amorphous oxide of In and Ga in the atomic ratio 2:1, O atom (neighbours Ga at 1.79 Å (which has 4 O), In at 2.04 Å (5 O), In at 2.27 Å (4 O); 3.27 Å from the defect) at an O vacancy (charge 0; the missing O was bonded to 2 In and 1 Ga; nearest metals In at 1.7 Å, In at 1.9 Å, Ga at 2.0 Å, In at 3.6 Å and In at 3.8 Å) by DFT-r2SCAN (remark: not checked against measurements; a learned potential made the glass; with the core hole its sign may differ) → initial-state O 1s core-level binding energy shift relative to the O average in the defect-free film -0.51 eV, O 1s BE shift (initial state only, same atom, defective minus pristine) -0.34 eV
a-InGaZnO (In:Ga:Zn = 2:1:2), O atom (bonded to 2 In, 1 Ga and 1 Zn; 3.09 Å from the defect) at interstitial H (charge -1; as a hydroxyl; nearest metals Zn at 2.4 Å, In at 2.5 Å, Zn at 2.6 Å, Zn at 3.0 Å and In at 3.0 Å) by DFT-r2SCAN (remark: not checked against measurements; a learned potential made the glass; it may ionize in a larger cell; metals trap two of the electrons, and in HSE06 such forms are almost never as stable as charge +1; includes a lasting rearrangement of the glass; without the cell's charged background, about 0.2 eV higher per unit of positive charge; with the core hole its sign may differ) → initial-state O 1s core-level binding energy shift relative to the O average in the defect-free film 0.47 eV, O 1s BE shift (initial state only, same atom, defective minus pristine) -0.20 eV
a-InGaZnO (In:Ga:Zn = 1:1:4), O atom (bonded to 1 Ga and 3 Zn; 3.00 Å from the defect) at an O vacancy holding one H (charge -1; as H on metal; the missing O was bonded to 2 Ga and 2 Zn; nearest metals Zn at 1.3 Å, Ga at 1.9 Å, Ga at 2.4 Å, Zn at 2.5 Å and Zn at 2.9 Å) by DFT-r2SCAN (remark: not checked against measurements; a learned potential made the glass; metals trap two of the electrons, and in HSE06 such forms are almost never as stable as charge +1; without the cell's charged background, about 0.2 eV higher per unit of positive charge; with the core hole its sign may differ) → initial-state O 1s core-level binding energy shift relative to the O average in the defect-free film 0.33 eV, O 1s BE shift (initial state only, same atom, defective minus pristine) -0.15 eV
amorphous oxide of Ga and Zn in the atomic ratio 2:1, O atom (bonded to 3 Ga; 3.81 Å from the defect) at an O vacancy holding two H (charge +2; as one H on metal and a hydroxyl; the missing O was bonded to 2 Ga and 1 Zn; nearest metals Ga at 1.7 Å, Zn at 2.0 Å, Ga at 2.5 Å, Zn at 2.9 Å and Ga at 3.1 Å) by DFT-r2SCAN (remark: not checked against measurements; a learned potential made the glass; includes a lasting rearrangement of the glass; without the cell's charged background, about 0.2 eV higher per unit of positive charge; with the core hole its sign may differ) → initial-state O 1s core-level binding energy shift relative to the O average in the defect-free film 0.87 eV, O 1s BE shift (initial state only, same atom, defective minus pristine) -0.02 eV
amorphous oxide of In and Zn in the atomic ratio 5:1, O atom (bonded to 3 In; 3.10 Å from the defect) at two interstitial H from a split H2 (charge 0; as one H on metal and a hydroxyl; the metals nearest to either H are In at 1.8 Å, Zn at 2.3 Å, In at 2.6 Å, In at 2.8 Å and In at 3.2 Å) by DFT-r2SCAN (remark: not checked against measurements; a learned potential made the glass; with the core hole its sign may differ) → initial-state O 1s core-level binding energy shift relative to the O average in the defect-free film 0.04 eV, O 1s BE shift (initial state only, same atom, defective minus pristine) 0.00 eV
amorphous oxide of Ga and Zn in the atomic ratio 5:1, O atom (bonded to 2 Ga and 1 Zn; 2.76 Å from the defect) at interstitial H (charge -1; as H on metal; nearest metals Zn at 1.6 Å, Ga at 1.8 Å, Ga at 2.7 Å, Ga at 2.8 Å and Ga at 2.8 Å) by DFT-r2SCAN (remark: not checked against measurements; a learned potential made the glass; usually not the lowest form at this charge; without the cell's charged background, about 0.2 eV higher per unit of positive charge; with the core hole its sign may differ) → initial-state O 1s core-level binding energy shift relative to the O average in the defect-free film 0.24 eV, O 1s BE shift (initial state only, same atom, defective minus pristine) -0.02 eV
a-InGaZnO (In:Ga:Zn = 10:1:1), O atom (bonded to 4 In; 3.49 Å from the defect) at interstitial H (charge -1; as H on metal; nearest metals In at 1.8 Å, Ga at 2.3 Å, In at 2.9 Å, In at 2.9 Å and In at 3.7 Å) by DFT-r2SCAN (remark: not checked against measurements; a learned potential made the glass; usually not the lowest form at this charge; without the cell's charged background, about 0.2 eV higher per unit of positive charge; with the core hole its sign may differ) → initial-state O 1s core-level binding energy shift relative to the O average in the defect-free film -0.07 eV, O 1s BE shift (initial state only, same atom, defective minus pristine) -0.01 eV
amorphous oxide of In and Zn in the atomic ratio 2:1, O atom (bonded to 2 In and 2 Zn; 3.52 Å from the defect) at an O vacancy holding one H (charge +1; as H on metal; the missing O was bonded to 3 In and 1 Zn; nearest metals In at 2.0 Å, Zn at 2.2 Å, In at 2.2 Å, In at 2.7 Å and Zn at 3.3 Å) by DFT-r2SCAN (remark: not checked against measurements; a learned potential made the glass; without the cell's charged background, about 0.2 eV higher per unit of positive charge; with the core hole its sign may differ) → initial-state O 1s core-level binding energy shift relative to the O average in the defect-free film 0.23 eV, O 1s BE shift (initial state only, same atom, defective minus pristine) 0.12 eV
a-InGaZnO (In:Ga:Zn = 1:3:2), O atom (bonded to 2 In and 1 Ga; 2.81 Å from the defect) at an O vacancy (charge +2; the missing O was bonded to 1 In, 1 Ga and 2 Zn; nearest metals Ga at 2.0 Å, Zn at 2.1 Å, Zn at 2.5 Å, In at 2.7 Å and Ga at 3.5 Å) by DFT-r2SCAN (remark: not checked against measurements; a learned potential made the glass; includes a lasting rearrangement of the glass; without the cell's charged background, about 0.2 eV higher per unit of positive charge; with the core hole its sign may differ) → initial-state O 1s core-level binding energy shift relative to the O average in the defect-free film -0.19 eV, O 1s BE shift (initial state only, same atom, defective minus pristine) 0.17 eV
a-InGaZnO (In:Ga:Zn = 3:2:1), O atom (bonded to 1 In and 2 Ga; to 2 In and 2 Ga without the defect; 2.50 Å from the defect) at an O vacancy (charge +2; the missing O was bonded to 3 In; nearest metals In at 2.0 Å, In at 2.3 Å, In at 2.4 Å, Ga at 3.1 Å and Ga at 3.4 Å) by DFT-r2SCAN (remark: not checked against measurements; a learned potential made the glass; without the cell's charged background, about 0.2 eV higher per unit of positive charge; with the core hole its sign may differ) → initial-state O 1s core-level binding energy shift relative to the O average in the defect-free film 0.07 eV, O 1s BE shift (initial state only, same atom, defective minus pristine) -0.26 eV
amorphous In-Ga-Zn oxide (In:Ga:Zn = 3:1:1), O atom (neighbours Zn at 2.00 Å (which has 4 O), In at 2.10 Å (6 O), In at 2.17 Å (3 O); 2.48 Å from the defect) at an O vacancy with one H 2.7 Å away (charge -1; as H on metal; the missing O was bonded to 4 In; the metals nearest to the vacant site are In at 1.9 Å, In at 2.3 Å, In at 2.6 Å, In at 2.7 Å and In at 2.8 Å) by DFT-r2SCAN (remark: not checked against measurements; a learned potential made the glass; it may ionize in a larger cell; metals trap two of the electrons, and in HSE06 such forms are almost never as stable as charge +1; without the cell's charged background, about 0.2 eV higher per unit of positive charge; with the core hole its sign may differ) → initial-state O 1s core-level binding energy shift relative to the O average in the defect-free film -0.60 eV, O 1s BE shift (initial state only, same atom, defective minus pristine) -0.88 eV
amorphous In-Ga-Zn oxide (In:Ga:Zn = 4:1:1), O atom (bonded to 2 In, 1 Ga and 1 Zn; 2.90 Å from the defect) at interstitial H (charge +1; as a hydroxyl; nearest metals In at 2.5 Å, In at 2.6 Å, In at 2.6 Å, In at 2.7 Å and Ga at 2.8 Å) by DFT-r2SCAN (remark: not checked against measurements; a learned potential made the glass; without the cell's charged background, about 0.2 eV higher per unit of positive charge; with the core hole its sign may differ) → initial-state O 1s core-level binding energy shift relative to the O average in the defect-free film 0.30 eV, O 1s BE shift (initial state only, same atom, defective minus pristine) 0.13 eV
a-InGaZnO (In:Ga:Zn = 2:3:1), O atom (bonded to 1 In and 2 Ga; 2.73 Å from the defect) at an O vacancy (charge 0; the missing O was bonded to 3 In and 1 Ga; nearest metals In at 1.7 Å, In at 2.3 Å, Ga at 2.5 Å, Ga at 2.8 Å and In at 2.8 Å) by DFT-r2SCAN (remark: not checked against measurements; a learned potential made the glass; with the core hole its sign may differ) → initial-state O 1s core-level binding energy shift relative to the O average in the defect-free film -0.30 eV, O 1s BE shift (initial state only, same atom, defective minus pristine) -0.03 eV
amorphous In-Ga-Zn oxide (In:Ga:Zn = 1:4:1), O atom (bonded to 3 Ga; 3.17 Å from the defect) at an O vacancy holding two H (charge +2; as one H on metal and a hydroxyl; the missing O was bonded to 2 Ga and 1 Zn; nearest metals Ga at 1.9 Å, Ga at 2.2 Å, Zn at 2.6 Å, Ga at 3.0 Å and Ga at 3.6 Å) by DFT-r2SCAN (remark: not checked against measurements; a learned potential made the glass; without the cell's charged background, about 0.2 eV higher per unit of positive charge; with the core hole its sign may differ) → initial-state O 1s core-level binding energy shift relative to the O average in the defect-free film -0.01 eV, O 1s BE shift (initial state only, same atom, defective minus pristine) 0.23 eV
amorphous oxide of Ga and Zn in the atomic ratio 1:2, O atom (bonded to 1 Ga and 4 Zn; to 1 Ga and 3 Zn without the defect; 3.38 Å from the defect) at interstitial H (charge +1; as a hydroxyl; nearest metals Ga at 2.5 Å, Zn at 2.5 Å, Zn at 2.8 Å, Ga at 3.0 Å and Zn at 3.3 Å) by DFT-r2SCAN (remark: not checked against measurements; a learned potential made the glass; includes a lasting rearrangement of the glass; without the cell's charged background, about 0.2 eV higher per unit of positive charge; with the core hole its sign may differ) → initial-state O 1s core-level binding energy shift relative to the O average in the defect-free film -0.01 eV, O 1s BE shift (initial state only, same atom, defective minus pristine) 0.01 eV
amorphous oxide of In and Ga in the atomic ratio 1:2, O atom (bonded to 2 In and 2 Ga; 2.71 Å from the defect) at interstitial H (charge +1; as a hydroxyl; nearest metals Ga at 2.4 Å, Ga at 2.4 Å, Ga at 3.0 Å, Ga at 3.1 Å and In at 3.4 Å) by DFT-r2SCAN (remark: not checked against measurements; a learned potential made the glass; without the cell's charged background, about 0.2 eV higher per unit of positive charge; with the core hole its sign may differ) → initial-state O 1s core-level binding energy shift relative to the O average in the defect-free film 0.24 eV, O 1s BE shift (initial state only, same atom, defective minus pristine) 0.20 eV